Simulation summary

TiSiO4 (titanium orthosilicate) (Cmmm) was studied in PBE, where its electron band mass equals 0.84 m_0. An ultrathin sheet of PtTe (R-3m) (thickness 1 layer) was studied in PBE+D3(BJ), where its cleaving energy equals 1.03 J/m^2. The (11-20) surface plane of MgCdZn2O4 (P3m1) (film thickness 5.0 Å) was studied in HSE06@PBE, where its computed energy gap equals 3.00 eV. Within LDA, the (111) surface plane of AuSn2 (Fm-3m) (film thickness 3.9 Å) is found to have a work function of 4.43 eV. Within r2SCAN, substitutional tellurium on the selenium site (Te_Se) in a sheet of GaSe (gallium selenide) (1-in-18 replacement) (remark: doubtful) is found to have an ionization potential of 6.02 eV. An ultrathin sheet of AlIn3Se4 was studied in r2SCAN (remark: doubtful), where its ionization potential equals 5.65 eV. Within PBE, the (100) surface of marcasite-type RuSb2 (Pnnm) (12.0 Å film) is found to have a work function of 4.53 eV. Within PBE, the (110) surface plane of antifluorite rubidium selenide (film thickness 5.7 Å) is found to have a surface energy of 0.19 J/m^2. Within vdW-DF-cx, the (110) surface of SrSi2 (I41/amd) (4.6 Å film) is found to have a computed energy gap of 0.00 eV. Experimentally, bulk SrSi2 (SrSi2 type, P4332) has a band gap of 0.04 eV (thermal gap from carrier density at 180-300 K, Hall carrier density). Within SevenNet-0 (machine-learned potential), a neutral vacancy on the gallium sublattice (V_Ga) (12-fold site) in YCoGa5 (P4/mmm) (relative to the pure elements, supercell of 28 atoms) is found to have a formation enthalpy of 0.69 eV. Within LDA, B6P5As (Cm) is found to have a formation energy of -0.40 eV per atom. Substitutional cobalt on the nickel site (Co_Ni) (14-fold site) in Mg3Ni20B6 (Fm-3m) (1-in-20 replacement) was studied in RPBE (remark: doubtful), where its density of electronic states g(E) within roughly 0.4 eV on either side of the Fermi level equals 0.776 states/eV per atom and its spin polarization near the Fermi level equals -13.08 %. A (100) film of TaNb (about 10 Å thick ({100} on the underlying cubic axes)) was studied in r2SCAN, where its density of electronic states g(E) within roughly 0.2 eV on either side of the Fermi level equals 0.814 states/eV per atom. Substitutional bismuth on the hafnium site (Bi_Hf) in HfSiO4 (hafnium silicate) (F-43m) (1-in-4 replacement) was studied in PBEsol, where its mean dopant–neighbour distance over the 4 closest atoms equals 2.115 Å and its ΔV_atom/V_atom equals -6.308 %. Within PBEsol, Zr3NbN4 (Pm-3m) is found to have a density of electronic states g(E) within roughly 0.4 eV on either side of the Fermi level of 0.406 states/eV per atom. Within PBE+D3(BJ), an ultrathin sheet of WSTe (R3m) (4 monolayers) (remark: doubtful) is found to have a work function of 3.02 eV. Within r2SCAN+rVV10, the (010) surface of ScCu3In2O6 (C2/m) (4.9 Å film) is found to have an EA of 3.67 eV. Within MACE-MPA-0 (machine-learned potential), Na6AuCuO4 (Cmmm) is found to have a modulus of rigidity (Hill average) of 15.33 GPa and a modulus of elasticity (Hill average) of 40.50 GPa. Substitutional yttrium on the thorium site (Y_Th) in ThSbTe (P4/nmm) (1-in-8 replacement) was studied in PBEsol, where its density of electronic states g(E) within roughly 0.4 eV on either side of the Fermi level equals 0.481 states/eV per atom. Within r2SCAN, substitutional cadmium on the sodium site (Cd_Na) (site 2 of 3) in NaAgCl2 (P3m1) (with 16.7% cadmium) is found to have an a-axis length of 3.957 Å, a c of 19.42 Å, a mean dopant–neighbour distance over the 6 closest atoms of 3.010 Å and a ΔV_atom/V_atom of 1.798 %. Within PBE, the (10-10) surface of In3AlGa2N6 (P31m) (10.1 Å film) is found to have a nearest-neighbor distance averaged over all atoms of 1.968 Å, a film thickness (nucleus to nucleus) of 8.863 Å and a shortest interatomic distance of 1.871 Å. Within rVV10, Hf3Zr2S9Se (Cm) is found to have a volume per atom of 23.2 Å3/atom. Within PBEsol, a neutral hydrogen interstitial defect (H_i) in TaWMoSi6 (Cm) (27-atom simulation cell) is found to have a density of electronic states g(E) within roughly 0.4 eV on either side of the Fermi level of 0.200 states/eV per atom. Au (Fm-3m) was studied in PBE, where its bulk modulus K equals 140 GPa. Experimentally, it has a bulk modulus of 167 GPa (fcc, commercial purity).